Calculated properties

[r2SCAN+rVV10] TlPtH2Cl8 (C2/m): average net Bader charge per Tl atom = 1.02 e, average net Bader charge per Pt atom = 1.09 e, average net Bader charge per H atom = 0.40 e, average net Bader charge per Cl atom = -0.36 e